DFT results

Na2CuP (Cmcm) by DD-r2SCANH with spin-orbit coupling -> computed VBM–CBM gap 1.40 eV
La5Ga2Bi (I4/mcm) by r2SCAN+rVV10 -> V/N 31.2 Å³ per atom
cubic palladium diselenide, (100) facet by r2SCAN -> r2SCAN energy change on adsorption of H2O without dissociation -0.21 eV
CaZrN2 (R-3m) by r2SCAN+rVV10 -> net magnetization 0.00 μ_B/atom